PET-OMAD-S (machine-learned potential) run on baria (BaO) (P63/mmc, #194), at 4 GPa finished: average volume per atom = 23 A^3/atom
DFT-PBEsol run on Y2SSe2 (C2/m, #12) finished: static relative permittivity = 18
DFT-r2SCAN run on RbY2InS4 (P-6m2, #187) finished: static relative permittivity = 18
DFT-PBEsol run on Cu2CdSiS2Te2 (C2) (remark: doubtful) finished: average electronic part of the relative permittivity = 10.63, directionally averaged long-wavelength refractive index = 3.260